Crystal	Functional	Remark	ΔE_f [eV per atom]
melt-quenched amorphous Te64As27Ge9	r²SCAN+D3	a learned potential made the glass	0.096
melt-quenched amorphous Al2O3-SiO2-Y2O3 (molar ratio 57.5:33.3:9.2)	r²SCAN	a learned potential made the glass	-3.166